First-principles data

Compound; Space group; Case; Theory; Result
antifluorite Be2C; -; -; DFT (r2SCAN); frequency of the lowest Γ-point optical mode (negative values denote imaginary frequencies) 632.0 cm^-1
orthorhombic LaScO3; Pnma; [100] axis strained uniaxially by +4.5%; DFT (r2SCAN); frequency of the lowest Γ-point optical mode (negative values denote imaginary frequencies) 87.73 cm^-1
Ba2YNbO6 (barium yttrium niobium oxide); Fm-3m; under uniaxial strain of +1.5% in the [111] direction, other dimensions fixed; DFT (PBE); "frequency of the lowest Γ-point optical mode (negative values denote imaginary frequencies) -82.09 cm^-1; average high-frequency dielectric constant 4.798; mean long-wavelength refractive index 2.190; ne − no 0.003"
Ge3Sn; P3m1; -; GFN1-xTB (tight binding); frequency of the lowest Γ-point optical mode (negative values denote imaginary frequencies) 38.24 cm^-1
MgCdZn2S4 (magnesium cadmium zinc sulfide); Pm; -; MACE-MPA-0+D3(BJ) (machine-learned potential); frequency of the lowest Γ-point optical mode (negative values denote imaginary frequencies) 48.48 cm^-1
Hf5TiN6 (hafnium titanium nitride); C2/m; -; MACE-MPA-0 (machine-learned potential); frequency of the lowest Γ-point optical mode (negative values denote imaginary frequencies) 90.65 cm^-1
Li3LaBi2; P-3m1; -1% biaxial strain in the (0001) plane; PBE+D3(BJ); frequency of the lowest Γ-point optical mode (negative values denote imaginary frequencies) 67.91 cm^-1
wurtzite InN; P63mc; -; vdW-DF-cx; frequency of the lowest Γ-point optical mode (negative values denote imaginary frequencies) 78.15 cm^-1
hexagonal NiTe; -; (0001) biaxial strain, ε = +1%; MACE-MPA-0 (machine-learned potential); frequency of the lowest Γ-point optical mode (negative values denote imaginary frequencies) 76.64 cm^-1
ZnGeN2; R3m; (0001) biaxial strain, ε = -1.6%; PW91; frequency of the lowest Γ-point optical mode (negative values denote imaginary frequencies) 112.5 cm^-1
YSc2N3 (yttrium scandium nitride); C2/m; (001) biaxial strain, ε = +1%; DFT (PBE); frequency of the lowest Γ-point optical mode (negative values denote imaginary frequencies) 131.7 cm^-1
Rh3Cu4Al5; Cmm2; -; PET-OMat-S (machine-learned potential); frequency of the lowest Γ-point optical mode (negative values denote imaginary frequencies) -64.60 cm^-1
L10 MgIn; -; (110) plane strained biaxially by +2%, remaining dimensions unchanged; DFT (PBE); frequency of the lowest Γ-point optical mode (negative values denote imaginary frequencies) 108.0 cm^-1
WB4 (tungsten boride); Immm; (001) plane strained biaxially by +1.5%, remaining dimensions unchanged; DFT (PBEsol); frequency of the lowest Γ-point optical mode (negative values denote imaginary frequencies) 290.1 cm^-1
AlGa3N2Sb2; Cm; -; MACE-MPA-0 (machine-learned potential); frequency of the lowest Γ-point optical mode (negative values denote imaginary frequencies) 26.98 cm^-1
cubic double perovskite Sr2ZnWO6; -; pressurized to 8 GPa; PET-OMat-S (machine-learned potential); frequency of the lowest Γ-point optical mode (negative values denote imaginary frequencies) -149.3 cm^-1
TiAl2; Cmmm; -1.2% uniaxial strain along [100]; MEAM (force field); frequency of the lowest Γ-point optical mode (negative values denote imaginary frequencies) 187.1 cm^-1
Al3P2As; Imm2; under uniaxial strain of +2% in the [001] direction, other dimensions fixed; DFT (PBEsol); "frequency of the lowest Γ-point optical mode (negative values denote imaginary frequencies) 107.5 cm^-1; average high-frequency dielectric constant 8.800"
CsKO (cesium potassium oxide); F-43m; (111) biaxial strain, ε = +0.8%; DFT-LDA; "frequency of the lowest Γ-point optical mode (negative values denote imaginary frequencies) 131.1 cm^-1; average high-frequency dielectric constant 4.070"
ScIn2GaN4 (scandium indium gallium nitride); P3m1; pressurized to 10 GPa; DFT (PBE); frequency of the lowest Γ-point optical mode (negative values denote imaginary frequencies) 61.40 cm^-1
Ge2Si; C2/m; (001) biaxial strain, ε = +1%; GFN1-xTB (tight binding); frequency of the lowest Γ-point optical mode (negative values denote imaginary frequencies) 72.66 cm^-1
Mn3CuO4 (manganese copper oxide); R-3m; -; MACE-MPA-0 (machine-learned potential); frequency of the lowest Γ-point optical mode (negative values denote imaginary frequencies) -85.86 cm^-1
SnGeSeTe; P4/mmm; -; DFT-LDA; frequency of the lowest Γ-point optical mode (negative values denote imaginary frequencies) -109.2 cm^-1
CdPbS2 (cadmium lead sulfide); P-4m2; in the unit cell of CdHgS2; MACE-MPA-0 (machine-learned potential); frequency of the lowest Γ-point optical mode (negative values denote imaginary frequencies) -37.61 cm^-1